Computed values

AlInB$_{6}$N$_{4}$P$_{4}$ (space group #6) by r2SCAN+D3(BJ) (remark: doubtful: the cell and its end members may not have kept one structure) → ΔE$_{mix}$ vs. P21/m InB$_{3}$N$_{2}$P$_{2}$ and P21/m AlB$_{3}$N$_{2}$P$_{2}$ 15.78 meV atom⁻¹